- (101)-oriented alpha-cristobalite SiO2 with 4.9 Q3 Si-OH surface sites per nm², band of the O-H stretch of weakly hydrogen-bonded OH bonded to Si (the lower in wavenumber of 2 such; 2 modes per cell) at the reacting site before the step O-H* + SiMe3Cl → O-SiMe2Cl* + CH4, 1.6 nm² cell: rev-vdW-DF2 ⟨d⟩ of the stretching bonds 0.981 Å
- amorphous Ga-Zn oxide (Ga:Zn = 5:1), Ga atom (bonded to 4 O; 3.24 Å from the defect) at interstitial H (charge -1; as a hydroxyl; nearest metals Ga at 2.3 Å, Ga at 2.6 Å, Ga at 2.7 Å, Zn at 3.0 Å and Ga at 3.2 Å): r²SCAN (remark: such values missed their lab check; a learned potential made the glass; metals trap two of the electrons; includes a lasting rearrangement of the glass) ⁷¹Ga QCC (C_Q) 20.2 MHz, quadrupolar asymmetry parameter η_Q 0.29
- the reaction Co(iPr-dad)2* → Co(CH3CH(CH3)NCHCNCH(CH3)CH3)(iPr-dad)* + H* on Co/Si-terminated CoSi(100) precovered with 1.9 N(CH3)2 per nm², 1.56 nm² cell, iPr-dad: 1,4-diisopropyl-1,4-diazabutadiene: r2SCAN+rVV10//rev-vdW-DF2 (remark: the same calculation in rev-vdW-DF2 missed its lab check on clean surfaces' barriers; the energy of spin polarization is rev-vdW-DF2's; any barrier to entering the layer is left out; the slab's lower magnetic state isn't used) apparent activation energy relative to the gas-phase reactant -0.60 eV
- Ru atom inserted into amorphous TiSi2O6, mean over cells' lowest sites: DD-PBE0 on r2SCAN geometries (remark: not checked against measurements; a learned potential made the glass; charge or spin leaves the guest in some cells) (2+/+) level relative to the valence band maximum 3.88 eV, (+/0) level relative to the valence band maximum 5.17 eV
- extra nickel atom in a bond-switched, ordinary-density glassy SiO2 model, charge -1, mean over cells' lowest sites: r²SCAN (remark: the glass is a bond-switching model) electrons lost by Ni according to Bader charge analysis 0.17 e, total magnetic moment 1 μ_B
- interstitial O near the interface of SiO2 on the polar faces of 4H-SiC, 0.6 Å into the amorphous SiO2 from interface 2, the C face, (000-1), of 4H-SiC against SiO2, bonded to 2 Si at charge 0, bonded to 2 Si at charge -2: TASK (remark: one site in one model; a metastable level in HSE06; includes a wider rearrangement of the stack; its rebonding leaves an atom further out short of a bond; the defect moves or rebonds away from this site; not converged with the cell's size; the same calculation in HSE06 missed its lab check) E(-1/-2) − E_V in terms of the 4H-SiC valence band edge 2.18 eV
- monoclinic Ga2O3, Be_Ga-Vac_Ga, charge -1, spin 1/2, on the Ga site with 4 O at a mean 1.84 Å and the Ga site with 6 O at a mean 2.00 Å, about C1 symmetry: r2SCAN on HSE06 geometries (remark: this charge is never the stable one; the ground state is unsure) sum of Be atomic spin populations 0.00 electrons, sum of Ga atomic spin populations 0.00 electrons, sum of O atomic spin populations 1.00 electrons
- clean AlN(11-20) slab, reaction AlCl3(g) → AlCl2* + Cl* (dissociative adsorption; AlCl2 goes to the N atom and Cl to the Al atom) at two bonded surface atoms (bare Al and bare N), 1.07 nm² cell: r2SCAN+rVV10 (remark: its k-points omit Γ, so the gap may be too wide) energy of the slab's highest occupied state with respect to vacuum prior to reaction -6.06 eV, lowest unoccupied orbital energy of the unreacted slab on the vacuum scale -2.03 eV
- α-Al2O3 (0001) (hydroxylated, bridging OH: 15.3 nm⁻²), C atom (bonded to 2 H, C and Al; one of 3 alike) of intact adsorbed Al(iBu)3, coverage 0.73 per nm²: r2SCAN ΔSCF on r2SCAN+rVV10 geometries (remark: not checked against measurements) core-level C 1s binding-energy shift (relative to C bonded to 2 H, C and Al in gaseous Al(iBu)3) -1.65 eV, initial-state part of the C 1s shift (relative to C bonded to 2 H, C and Al in gaseous Al(iBu)3) -0.81 eV, final-state (screening) part of the C 1s shift (relative to C bonded to 2 H, C and Al in gaseous Al(iBu)3) -0.84 eV
- model 2 of an amorphous SiO2 film on amorphous InGaZnO4, O atom (bonded to 1 Ga at 1.85 Å, 1 Zn at 2.01 Å and 1 In at 2.13 Å; 3.1 Å from the defect's centre; 4.5 Å into the amorphous InGaZnO4 from the interface) at an O vacancy with added F (charge +1; 1.9 Å into the amorphous InGaZnO4 from the interface) in a stack: HSE06 ΔSCF (remark: atoms' shifts narrowly missed their lab check; one small model of the interface) defect-induced shift in the O 1s binding energy of the same atom 0.56 eV
- the aqueous cleavage of the Si-H bond of SiH(GeH3)2-H (a cluster model of SiGe) by water (helped by H3PO4), 3 further explicit waters, etchant at 1 mol/L, direct path with no adduct: ωB97M-V/SMD//B3LYP-D4 (remark: this method missed its lab check) overall free-energy barrier ΔG‡ (25 °C, largest climb from the reactants or any earlier minimum) 139.3 kJ/mol, log10 of the pseudo-first-order Eyring rate constant per bond in s⁻¹ at 25 °C and 1 mol/L etchant -11.6, log k_2 (Eyring, per bond, k_2 in M⁻¹ s⁻¹, 25 °C, infinite dilution) -11.6
- Tb-doped antipolar orthorhombic Pbca ZrO2 with 6.25% Tb on the cation sites and 1.56% charge-compensating O vacancies on the O sites, stress-free, one quasi-random Zr30Tb2O63 cell: r²SCAN (remark: not checked against measurements) relative energy with respect to the ferroelectric Pca2_1 phase -4.2 meV per formula unit
- single Ca atom on freestanding pristine monolayer 1H-MoSe2: HSE06+rVV10 on r2SCAN+rVV10 geometries (remark: not checked against measurements; assumes that the spin changes freely) through-sheet diffusion barrier from where the atom lands 3.66 eV
- VN (P-6m2, hexagonal), Rh diffusion by exchange with a vacancy, on V's site, paired with a vacancy of V: optB86b-vdW on r2SCAN geometries (remark: the same calculation in r2SCAN missed its lab check) activation energy of diffusion at a fixed vacancy concentration 2.28 eV
- amorphous In-Zn oxide (In:Zn = 1:5), O atom (of a hydroxyl; neighbours Zn at 2.01 Å (which has 4 O), Zn at 2.10 Å (5 O), Zn at 2.11 Å (4 O); H at 0.974 Å; 0.97 Å from the defect) at interstitial H (charge -1; as a hydroxyl; nearest metals Zn at 2.4 Å, Zn at 2.4 Å, Zn at 2.6 Å, Zn at 2.8 Å and In at 2.9 Å): r²SCAN (remark: not checked against measurements; a learned potential made the glass; it may ionize in a larger cell; metals trap two of the electrons, and in HSE06 such forms are almost never as stable as charge +1; without the cell's charged background, about 0.2 eV higher per unit of positive charge; with the core hole its sign may differ) initial-state O 1s binding energy relative to the average for oxygen in the defect-free film 0.99 eV, O 1s binding energy shift in the initial-state approximation, relative to the same atom without the defect 1.11 eV
- RuO(CH2CHCHCH2)* → Ru(CH2CHCHCH2)* + O* on Ru(10-15) precovered with 8.9 O/nm², 1.35 nm² cell: optB88-vdW//rev-vdW-DF2 (remark: the same calculation in rev-vdW-DF2 missed its lab check on clean surfaces' barriers; the layer rearranges into a higher form than its reference, and a lower one may exist; the search may have missed a lower arrangement of the layer; the clean surface was searched harder than the layer; it binds differently on the clean surface) transition-state destabilisation relative to the clean surface, both energies referenced to the gas (positive = less stable) 3.09 eV